Calculated properties

r²SCAN predicts that the (421) surface plane of ZrNb₇ intermetallic (P4/mmm, no. 123) has a surface energy γ of 2.33 J m-2.
GGA-PBEsol predicts that MgCoIn2 (P42/mnm) has an elastic shear modulus of 44 GPa and an elastic modulus of 113 GPa.
r2SCAN+rVV10 predicts that xenon dihydride (R3̄m, no. 166) (spin-unpolarized) has a cell volume per atom of 24.2 A^3/atom.
HSE gives ScTi₄Ni₄CuGe₅ (Imm2, no. 44) a formation enthalpy of -0.69 eV/atom.